Calculated properties

crystal, symmetry, case, theory, net spin on the atom (in its Voronoi cell) [electrons]
wurtzite AlN, P63mc, "Ta on Al's site, charge 0, spin 1, about C3v symmetry, nucleus: Al with 4 N at 1.87 to 1.91 Å, 3.31 Å from the atom with the most spin, mean of 3 alike", PBEsol on HSE06 geometries, 0.016
O4SiZr, I41/amd, "missing O atom adjacent to F incorporated on the O sublattice, charge -2, spin 1/2, about Cs symmetry, nucleus: Si with 4 O at 1.63 to 1.67 Å, 2.8 Å from the atom with the most spin", PBEsol on HSE06 geometries, -0.006